At the HSE06 level, Mg3HfTa6O20 (Cmm2) shows a computed Eg^dir of 4.60 eV, a mass per unit volume of 7.97 g/cm3 and a signed distance to the hull of all other phases (positive above) of 12 meV per atom.

At the r2SCAN level, Ag7MnO12 (F-43m) shows a volume per atom of 12.6 Å^3/atom.

According to HSEsol, Pb16PdZr3Ti12O48 (Pm) has a magnetic moment of 0.00 Bohr magnetons per atom.

According to r2SCAN, TaIr3PtAu (C2/m) has an incompressibility of 272 GPa.

At the r2SCAN level, a (001) slab of niobium oxyphosphate (P212121) shows an ionisation energy of 8.80 eV.

At the r2SCAN level, Zr2TaGa (Fm-3m) shows a mass per unit volume of 9.18 g/cm3, a signed distance to the hull of all other phases (positive above) of 277 meV per atom, a crystal binding energy relative to isolated atoms of 5.67 eV atom⁻¹ and an electronic DOS g(EF) of 0.98 per eV per atom.

According to r²SCAN+rVV10, Sn2(BF4)F3 (Pnma) has a STH binding energy of 1.23 eV and a depth of the in-gap state of the self-trapped hole of 3.08 eV.

According to r2SCAN, Hg3GeP2Se2 (P-4m2) has a magnetic moment of 0.00 Bohr magnetons per atom.